DFT results

HSE06 on r²SCAN geometries gives the Al knock-on in cubic AlSb (F-43m, #216) (PKA bonded to 4 Sb, 144-atom supercell, T = 0 K, recoil about 3° off [111] and 3° from the direction to a bonded neighbor, impact parameter 0.1 Å with the Sb atom 2.7 Å ahead, single trajectory at a PKA energy of 13.1 eV) (remark: not checked against measurements) a potential energy over the perfect crystal's (at the trajectory's highest frame) of 11.22 eV.